Calculated properties

Task: estimate the rev-vdW-DF2 result for cyclo[C(CHCH)CHCHCHCHCH]* → cyclo[C(CHC)CHCHCHCHCH]* + H* on Ru(0001).
Answer: d(C–H) at the transition state for the bond being cleaved 1.58 angstrom, modulus of the imaginary harmonic frequency of the transition structure on a rigid slab 804 cm^-1, net QTAIM charge on the adsorbate in the transition state -0.84 e and ZPE correction to Ea,fwd -0.11 eV